Simulation summary

interstitial H at the (112)[1-10] symmetric tilt grain boundary in C11b MoSi2 (1.22 solutes per nm² of boundary) was studied in RPBE (remark: not checked against measurements), where its ΔE$_{seg}$, most stable site, referenced to the like site in bulk MoSi$_{2}$ (negative for binding) equals -0.90 eV.